| Compound | System | Theory | Remark | Result |
|---|---|---|---|---|
| Ta on W's site in amorphous Ta40W35Si25 | mean over sites | RPBE on r2SCAN geometries | not checked against measurements; a learned potential made the glass; only 2 sites gave a value | substitution energy (against bulk Ta and bulk W) -0.27 eV |
| Ir in place of one Ru atom 4.2 Å below the Al/Ru-terminated RuAl(110) surface | - | r2SCAN+rVV10 on rescaled rev-vdW-DF2 geometries | the same calculation in rev-vdW-DF2 missed its lab check on pure metals; the slab may have a lower magnetic state | substitution energy (Ir taken from solid Ir, Ru returned to solid Ru) -0.97 eV |
| substitutional Zn at the Ti site 0.6 Å below the Si/Ti-terminated C54-TiSi2(131) surface | axis convention a < b < c | r2SCAN+rVV10 on rescaled rev-vdW-DF2 geometries | the same calculation in rev-vdW-DF2 missed its lab check on pure metals | substitution energy (Zn taken from solid Zn, Ti returned to solid Ti) 2.50 eV; segregation energy (from the like site 4.6 Å deep, negative if this site is favored) -0.81 eV |
| Ni/Si-terminated NiSi(010) with one Si atom 3.3 Å below the surface replaced by Zr | indexed with b < a < c | rev-vdW-DF2 | this method missed its lab check on pure metals; metastable, as a structure with a displaced host atom lies lower | substitution energy (Zr taken from solid Zr, Si returned to solid Si) 0.48 eV; segregation energy (from the like site 5.0 Å deep, negative if this site is favored) -0.45 eV |